First-principles data

When a neutral Ru vacancy (VRu) in RuZr4 (I4/m) (25-atom cell, Ru-rich) is calculated with DFT-r2SCAN, the formation energy is 2.13 eV. When a neutral Sb vacancy (VSb) (site 4 of 6) in Ga7InSb8 (Pmm2) (32-atom cell, from the pure elements) is calculated with DFT-r2SCAN (remark: doubtful: it includes the strain energy of another functional's geometry), the formation energy is 3.64 eV. We ran optPBE-vdW on a neutral Zn vacancy (VZn) in CaLa2Zn (P4/mmm) (32-atom cell, from the pure elements) (remark: doubtful: it includes the strain energy of another functional's geometry) and found that its formation energy is 1.54 eV. We ran PET-OMat-S (machine-learned potential) on a neutral Si-on-Sn antisite defect (SiSn) (site 1 of 3) in Ge9Si2Sn3 (P1) (28-atom cell, from the pure elements) and found that its formation energy is 0.04 eV. We ran DFT-r2SCAN on a neutral Ni vacancy (VNi) (site 3 of 3) in Ge4Ni3PtRu3 (P3m1) (33-atom cell, from the pure elements) and found that its formation energy is 0.24 eV. We ran DFT-PBEsol on a neutral native Si interstitial (Si(i)) in RhSi2 (Cmce) (48-atom cell, Si-rich) (remark: doubtful) and found that its formation energy is 1.73 eV. We ran AM05 on a neutral Tl-on-Rb antisite defect (TlRb) in RbSTl (R3m) (36-atom cell, from the pure elements) (remark: doubtful: it includes the strain energy of another functional's geometry) and found that its formation energy is 1.26 eV. We ran SevenNet-0 (machine-learned potential) on a neutral I vacancy (VI) in Ac3IO4 (P4/mmm) (32-atom cell, from the pure elements) and found that its formation energy is 1.91 eV.